Simulation summary

When θ-TaN (space group P-6m2) is calculated with PW91 (remark: doubtful: it includes the strain energy of another functional's geometry), the total energy with respect to the P-62m structure is 40.61 meV/atom.